Simulation summary

alpha-AgGaO2 (R-3m); BLYP; formation energy from the elements -1.2 eV per atom
niobium(V) bromide (P-1); B3LYP (remark: it relaxed far from the starting structure); formation energy from the elements -1.1 eV per atom [measured: NbBr5 (monoclinic): formation enthalpy -556 kJ/mol (298 K)]